First-principles data

transition-state theory on rev-vdW-DF2//r2SCAN+rVV10 predicts that the reaction RuO4 → RuO4 (which only trades O with the surface, and is left with no bond to it) on amorphous SiO2 with a surface F density of 4.1 nm⁻² (1.45 nm² cell, gas at 10 Pa) (remark: this method missed its lab check on sticking probabilities; one patch of a glass that a learned potential made; the slab has a lower form; with estimated vibrations) has an activation energy for reaction out of the adsorbed state from the Arrhenius equation at 250 °C of 2.26 eV, a log10 of the first-order rate constant for reaction of the adsorbed species, in s⁻¹, at 250 °C of -10.7 and a log10 of the reaction probability per surface collision at 250 °C of -23.1. transition-state theory on rev-vdW-DF2//r2SCAN+rVV10 predicts that the reaction RuO4 → RuO3* + O* at a full inhibitor layer of methanesulfonic acid (bound by MeSO3H → CH3SO3* + ½ H2; 5.7 per nm²), less one molecule per cell, on bare Ru(0001) (1.57 nm² cell, gas at 10 Pa) (remark: not checked against measurements; from a constrained structure, not a true saddle; its electronic state is in doubt; the inhibitors move aside, over an unknown barrier; with estimated vibrations) has an activation energy for reaction out of the adsorbed state from the Arrhenius equation at 250 °C of 0.93 eV, a log10 of the first-order rate constant for reaction of the adsorbed species, in s⁻¹, at 250 °C of 4.2, a log10 of the backward rate constant (s⁻¹) at 250 °C of 4.8 and a log10(forward TOF / s⁻¹) at 250 °C, without the back reaction of 3.9. transition-state theory on rev-vdW-DF2//r2SCAN+rVV10 predicts that the reaction [CHO2]* + MoCl5 → Cl* + [CHO2]MoCl4* at a full inhibitor layer of HCOOH (bound by HCOOH → CHO2* + ½ H2; 7.4 per nm²), less one molecule per cell, on clean W(110) (1.48 nm² cell, gas at 10 Pa) (remark: not checked against measurements; with estimated vibrations) has an activation energy for reaction out of the adsorbed state from the Arrhenius equation at 400 °C of 1.16 eV, a log10 of the first-order rate constant for reaction of the adsorbed species, in s⁻¹, at 400 °C of 4.5, a log10 of the backward rate constant (s⁻¹) at 400 °C of 6.6 and a log10(forward TOF / s⁻¹) at 400 °C, without the back reaction of 2.5. transition-state theory on HSE06-D3(BJ)//r2SCAN+rVV10 gives the reaction N-H* + MoCl5 → N-MoCl4* + HCl at a full inhibitor layer of acetic acid (bound by AcOH + NH2* → C2H3O2* + NH3; 4.3 per nm²), less one molecule per cell, on amorphous Si3N4 surface with 4.3 NH2 nm⁻² and 4.3 NH nm⁻² (1.16 nm² cell, gas at 10 Pa) (remark: not checked against measurements; a higher saddle may lie on the way; from a constrained structure, not a true saddle; its edge-sharing tetrahedra may be unusually reactive; one patch of a glass that a learned potential made; the slab has a lower form; with estimated vibrations) an activation energy for reaction out of the adsorbed state from the Arrhenius equation at 400 °C of 0.23 eV, a log10 of the first-order rate constant for reaction of the adsorbed species, in s⁻¹, at 400 °C of 11.5 and a log10 of the reaction probability per surface collision at 400 °C of 0.0. transition-state theory on rev-vdW-DF2//r2SCAN+rVV10 gives the reaction [C4H9O3P]H* + Ru(EtCp)2 → [C4H9O3P]Ru(EtCp)* + EtCpH (Ru(EtCp)2 = bis(ethylcyclopentadienyl)ruthenium) at a full inhibitor layer of butylphosphonic acid (bound by BuPO3H2 + OH* → PC4H10O3* + H2O; 5.4 per nm²) on a-Al2O3 slab with 7.2 surface OH per nm² (1.11 nm² cell, gas at 10 Pa) (remark: not checked against measurements; an unconfirmed saddle; one patch of a glass that a learned potential made; the reference layer relaxed to a lower form; the slab has a lower form; with estimated vibrations) an activation energy for reaction out of the adsorbed state from the Arrhenius equation at 250 °C of 3.49 eV, a log10 of the first-order rate constant for reaction of the adsorbed species, in s⁻¹, at 250 °C of -21.7, a log10 of the backward rate constant (s⁻¹) at 250 °C of 7.6 and a log10 of the reaction probability per surface collision at 250 °C of -34.6. transition-state theory on rev-vdW-DF2//r2SCAN+rVV10 predicts that the reaction O-H* + Ru(dmpd)2 → O-Ru(dmpd)* + Hdmpd (Ru(dmpd)2 = bis(2,4-dimethylpentadienyl)ruthenium) on amorphous HfO2 with 6.7 OH per nm² (1.19 nm² cell, gas at 10 Pa) (remark: this method missed its lab check on sticking probabilities; an approximate top, which may be no true saddle; one patch of a glass that a learned potential made; the saddle may be that of another motion) has an activation energy for reaction out of the adsorbed state from the Arrhenius equation at 250 °C of 1.42 eV, a log10 of the first-order rate constant for reaction of the adsorbed species, in s⁻¹, at 250 °C of -1.1, a log10 of the backward rate constant (s⁻¹) at 250 °C of 9.3 and a log10 of the reaction probability per surface collision at 250 °C of -8.6.